Calculated properties

Formula  Space group  Case  Theory  Surface energy per unit area [J/m²]
triclinic InGa7O12  No. 2  (100) face, outermost layer O, subsurface Ga, O and Ga  DFT-r2SCAN  1.52
tetragonal Nb5MoSn2  No. 115  (001) face, outermost layer half a plane of Nb, subsurface Nb2Sn  DFT-r2SCAN  2.13
orthorhombic Y2Ni2Au  No. 65  (010) face, outermost layer half a plane of Au, subsurface Y  DFT-r2SCAN  1.22
α-silver difluoride  No. 61  (100) face, outermost layer half a plane of Ag, subsurface F  DFT-r2SCAN  0.59